First-principles data

zirconium titanium arsenide (ZrTiAs) in I4/mmm, No. 139 was studied in PBEsol, where its bulk resistivity at room temperature equals 20.4 μΩ-cm.